First-principles data

At the PBEsol level, a (110)-oriented surface of Pd3Se (#82) (14.3-Å-thick slab) shows a N(E) within ~0.2 eV of E_F of 0.510 states/eV per atom. According to r2SCAN, ZrPd2Si2 (#139) has a bulk modulus B_0 of 173 GPa. According to HSE12, the (100) surface of CoNi2Zn (I4/mmm) (7.1 Å film) (remark: doubtful: the cells may be in different spin or electronic states, so their differences needn't come from the stated change) has a work function φ of 4.2 eV. At the r2SCAN+rVV10 level, a Sn dopant on a Co site in fluorite-type cobalt disilicide (substituted fraction x = 1/8) shows a substitutional energy of 4.1 eV. At the SG4 level, a Te dopant on a S site (next to 1 Ca and 3 Mo) in Mo6CaS8 (#148) (substituted fraction x = 1/16) (remark: doubtful: it includes the strain energy of another functional's geometry) shows a substitutional energy of 1.7 eV. At the HISS level, CrGe2F6 (P-1) shows a net magnetic moment μ of 0.4 μB per atom. According to r2SCAN, a neutral missing Bi atom in BiBa2 (#139) (Bi-rich case, periodic cell with 30 atoms) has a defect formation enthalpy ΔH_f of 3.8 eV. According to MVS, Ag6SiSO8 (#141) has a theoretical maximum bandgap in the neighbourhood of the Fermi energy of 1.076 eV and a theoretical HOMO-LUMO gap of 0.189 eV.